Calculated properties

Calculations on NbW₃Se₅Te₃ [#156] with rVV10 yield a volume of 24 Å³ per atom. With rVV10, we obtain for monoclinic benzene (C₆H₆) (biaxially strained by -3% in the (001) plane) an electron effective mass of 1.52 electron masses. Calculations on Bi2WO6 [Aea2] (-1.5% biaxial strain in the (001) plane) with HSE06 yield a longest distance from O to its first shell of neighbours of 2.791 Å and a strain normal to the (001) plane of 0.459 %. With HLE17, we obtain for Sr₃MnBi₂O₉ [#164] a density of states within about 0.4 eV of the Fermi level of 0.093 states/eV per atom, a spin polarisation near the Fermi level of 4.30 % and a largest spin moment on one atom of 3.340 μB. Calculations on MgMn₃Se₂Te₂ [#156] with PET-OMat-S (machine-learned potential) yield an elastic constant C44 of 11.04 GPa, a Poisson's ratio (Hill average) of 0.366, a longitudinal speed of sound in a polycrystal of 3.723 km/s, a transverse speed of sound in a polycrystal of 1.712 km/s and an elastic Debye temperature of 185.7 K. Calculations on CuBS₂ [#4] with HSE06 yield a shortest distance from Cu to its first shell of neighbours of 2.295 Å and a longest distance from Cu to its first shell of neighbours of 2.791 Å. Calculations on MnAl₂Ge [#63] (ferromagnetic order) with r2SCAN yield a density of states within about 0.4 eV of the Fermi level of 0.233 states/eV per atom, a spin polarisation near the Fermi level of 15.31 % and a largest spin moment on one atom of 1.049 μB. Calculations on Ag12Al5Sn [P-62m] with MACE-MPA-0 (machine-learned potential) yield a volume of 17 Å³ per atom. Calculations on Cr3Te4 [R-3] (on the lattice of Mo3Te4) with PBEsol yield a mean distance to the nearest neighbour of 2.559 Å and a mean distance from the Cr site to its 9 nearest neighbours of 2.599 Å. Calculations on Ti₃IrN [#221] with HSE06 (remark: doubtful: it includes the strain energy of another functional's geometry) yield a formation energy of -1.3 eV per atom. With RPA@PBEsol, we obtain for TiRhCoTl [#216] (remark: doubtful: it includes the strain energy of another functional's geometry) a formation energy of -0.2 eV per atom. With r2SCAN, we obtain for ordered BaMg₀.₇₅Zn₀.₂₅ [#123] a volume of 40 Å³ per atom. Calculations on Mn7CuO8 [P4/mmm] with PBEsol (remark: not the ground state) yield an elastic constant C13 of 106.4 GPa, an elastic constant C33 of 93.52 GPa, an elastic constant C44 of 43.31 GPa, a largest spin moment on one atom of 3.987 μB, a Poisson's ratio (Hill average) of 0.370 and a longitudinal speed of sound in a polycrystal of 5.012 km/s. Calculations on Pt₅Au [#65] with SevenNet-l3i5 (machine-learned potential) yield a formation energy of 0.0 eV per atom. With PET-OMat-S (machine-learned potential), we obtain for Ta3VCrN5 [R3m] a lowest optical phonon at the zone centre (negative if imaginary) of 59.57 cm⁻¹. Calculations on In2SnGeGa2Se6 [Amm2] with MGGAC yield a density of states within about 0.4 eV of the Fermi level of 0.325 states/eV per atom.